r2SCAN+U predicts that GaV2O6 (Cm) has a bulk modulus K of 141 GPa.
r2SCAN gives Cs2PbO3 (Cmcm) a bulk modulus K of 42 GPa.
r2SCAN predicts that NiPdSn4 (P4/mmm) has a bulk modulus K of 92 GPa.
r2SCAN gives TmCo3Be2 (P6/mmm) a bulk modulus K of 137 GPa.